DFT results

DD-RSH-CAM, as a correction to r2SCAN gives the (110) surface of zinc-blende BeS in F-43m an E_vac − E_VBM (DD-RSH-CAM) of 7.43 eV and an E_vac − E_CBM (DD-RSH-CAM) of 2.73 eV.